Formula	Symmetry	Case	Functional	Half the trace of the surface stress tensor (tensile positive) [N/m]
(101)-oriented YCoC surface	P42/mmc, tetragonal	terminated by half a plane of Co, with Y beneath	r²SCAN	2.0
(100)-oriented LaMnSiN surface	P4/nmm, tetragonal	LaMnSiN-terminated, with LaMnSiN beneath	r²SCAN	0.0
BaRh2B2	I4/mmm	(101) surface, ending in half a plane of Ba over Rh	r²SCAN	0.6
Co3InN	Pm-3m	(111) surface, ending in half a plane of N over Co3In	r²SCAN	1.7
(10-14)-oriented Zr2NiAs2 surface	P63/mmc, hexagonal	As-terminated, with Zr beneath	r²SCAN	2.0
(10-10)-oriented Ti2GaN MAX phase surface	-	terminated by half a plane of N, with Ti2Ga beneath	r²SCAN	0.4
(103)-oriented CeIr2Si2 surface	I4/mmm, tetragonal	Ir-terminated, with Si, pattern: 2 of 2 that end so beneath	r²SCAN	-1.2
rock-salt ThC	Fm-3m	(110) surface, ending in ThC over ThC	r²SCAN	1.2
(103)-oriented La7GaBi2N2 surface	I4/mmm, tetragonal	terminated by half a plane of La, with Bi beneath	r2SCAN+rVV10	0.8
(110)-oriented Sc3GaN surface	Pm-3m, cubic	terminated by half a plane of Sc, with ScGaN beneath	r²SCAN	1.9
(110)-oriented YCu4In surface	F-43m, cubic	terminated by half a plane of Cu, with YCu2In beneath	r²SCAN	1.4
(103)-oriented NdRu2Ge2 surface	I4/mmm, tetragonal	Ru-terminated, with Ge beneath	r²SCAN	0.7